Computed values

Calculations on the (100) facet of Zr₅Ge₂Sb₂ in Cmce, #64 with r2SCAN+rVV10 yield a WF of 4.59 eV.